harmonic transition-state theory on optB88-vdW//rev-vdW-DF2 run on breakdown of OCHNCHC(O)O already adsorbed on copper (111) into CHNCHO* and CO2* (remark: the same calculation in rev-vdW-DF2 missed its lab check on barriers) finished: log10(k_f/s⁻¹) at 200 °C = 4.6, log10(k_f/s⁻¹) at 300 °C = 6.4, log10(k_f/s⁻¹) at 400 °C = 7.6, log10 of the site-normalized backward rate constant in s⁻¹ at unit coverages, 300 °C = 7.1
ωB97M-V//ωB97X-D3(BJ) run on gaseous RuI2(CO)3, name: tricarbonyldiiodoruthenium finished: Ru 4d contribution to the orbital occupied by the extra electron at the optimized anion geometry = 43 %, I 5p contribution to the orbital occupied by the extra electron at the optimized anion geometry = 15 %, C 2p contribution to the orbital occupied by the extra electron at the optimized anion geometry = 14 %, C 2s contribution to the orbital occupied by the extra electron at the optimized anion geometry = 13 %, O 2p contribution to the orbital occupied by the extra electron at the optimized anion geometry = 6 %, excess-electron orbital weight outside the occupied free-atom shells (relaxed anion) = 6 %